DFT results

the C impurity in GaN was studied in HSE06 level and multiphonon plus radiative capture, with detailed balance, where its DLTS peak temp. equals 420 K.